Simulation summary

FeLa$_{2}$O$_{6}$Pd (space group No. 12) | r2SCAN | density-of-states mass of the electrons 1.08 mₑ | electron mass in the lightest direction 0.41 mₑ | electron mass in the heaviest direction 16.1 mₑ | electrons' distance to the next band at their edge 1.09 eV | density-of-states mass of the holes 1.15 mₑ | hole mass in the lightest direction 0.40 mₑ
MgN$_{2}$Ti (space group No. 59) | r2SCAN | density-of-states mass of the electrons 1.41 mₑ | electron mass in the lightest direction 0.21 mₑ | electrons' distance to the next band at their edge 2.54 eV | density-of-states mass of the holes 0.69 mₑ | hole mass in the lightest direction 0.20 mₑ | hole mass in the heaviest direction 7.14 mₑ
kesterite-type Cu$_{2}$S$_{4}$SnZn | r2SCAN | density-of-states mass of the electrons 0.13 mₑ | electron mass in the lightest direction 0.14 mₑ | electron mass in the heaviest direction 0.14 mₑ | electrons' distance to the next band at their edge 1.67 eV | density-of-states mass of the holes 1.12 mₑ | hole mass in the lightest direction 0.77 mₑ
Ba$_{2}$KOSb (space group No. 123) | r2SCAN+rVV10 | density-of-states mass of the electrons 0.25 mₑ | electron mass in the lightest direction 0.10 mₑ | electron mass in the heaviest direction 0.46 mₑ | electrons' distance to the next band at their edge 0.80 eV | density-of-states mass of the holes 0.81 mₑ | hole mass in the lightest direction 0.28 mₑ
CsK2Au3Bi2 (space group R-3m) | r2SCAN+rVV10 | density-of-states mass of the electrons 0.24 mₑ | electron mass in the lightest direction 0.16 mₑ | electron mass in the heaviest direction 0.66 mₑ | electrons' distance to the next band at their edge 0.88 eV | density-of-states mass of the holes 2.09 mₑ | hole mass in the lightest direction 0.21 mₑ
PbBiVO5 (space group P-1) | r2SCAN | density-of-states mass of the electrons 9.79 mₑ | electron mass in the lightest direction 3.12 mₑ | electron mass in the heaviest direction 6.46 mₑ | electrons' distance to the next band at their edge 0.24 eV | density-of-states mass of the holes 2.36 mₑ | hole mass in the lightest direction 1.54 mₑ
Ba$_{2}$O$_{6}$SbTa (space group No. 146) | r2SCAN | density-of-states mass of the electrons 1.31 mₑ | electron mass in the lightest direction 1.08 mₑ | electron mass in the heaviest direction 1.56 mₑ | electrons' distance to the next band at their edge 0.35 eV | density-of-states mass of the holes 0.78 mₑ | hole mass in the lightest direction 0.71 mₑ
Cu2WSe4 (space group Pma2) | r2SCAN+D4 | density-of-states mass of the electrons 0.96 mₑ | electrons' least distance to the next band, among the states near their edge 0.50 eV | electron mass in the lightest direction 0.76 mₑ | electron mass in the heaviest direction 1.51 mₑ | electrons' distance to the next band at their edge 0.72 eV | density-of-states mass of the holes 1.11 mₑ
ISe$_{2}$Tl$_{5}$ (space group No. 140) | r2SCAN+rVV10 | density-of-states mass of the electrons 0.55 mₑ | electron mass in the lightest direction 0.33 mₑ | electron mass in the heaviest direction 0.34 mₑ | electrons' distance to the next band at their edge 0.11 eV | density-of-states mass of the holes 0.50 mₑ | hole mass in the lightest direction 0.23 mₑ
calcite-type CCdO$_{3}$ | r2SCAN | density-of-states mass of the electrons 0.69 mₑ | electron mass in the lightest direction 0.45 mₑ | electron mass in the heaviest direction 1.64 mₑ | electrons' distance to the next band at their edge 1.50 eV | density-of-states mass of the holes 5.13 mₑ | hole mass in the lightest direction 1.49 mₑ
inverse spinel MgGa2O4 (space group Imma) | r2SCAN | density-of-states mass of the electrons 0.29 mₑ | electron mass in the lightest direction 0.27 mₑ | electron mass in the heaviest direction 0.31 mₑ | electrons' distance to the next band at their edge 2.67 eV | density-of-states mass of the holes 4.77 mₑ | hole mass in the lightest direction 0.76 mₑ
InS (space group No. 91) | r2SCAN+rVV10 | density-of-states mass of the electrons 1.06 mₑ | electron mass in the lightest direction 0.16 mₑ | electron mass in the heaviest direction 0.76 mₑ | electrons' distance to the next band at their edge 0.00 eV | density-of-states mass of the holes 0.92 mₑ | hole mass in the lightest direction 0.28 mₑ [expt.: InS (orthorhombic, Pnnm): electron mass = 0.4 m_e]